First-principles data

| formula | space group | case | theory | result |
|---|---|---|---|---|
| CoNi2W | No. 139 | - | DFT-PBEsol | E_f -0.10 eV atom⁻¹ |
| B2Ce3N3Ni2 | No. 139 | -1% biaxial strain parallel to (001) | DFT-PBEsol | calculated bandgap energy 0.00 eV |
| CrInTe4 | P2/m | - | DFT (LDA) | magnetization M 0.00 μ_B/atom |
| C2GeSi3 | No. 8 | +0.75% biaxial strain parallel to (001) | DFT (LDA) | volume 13.0 Å³/atom |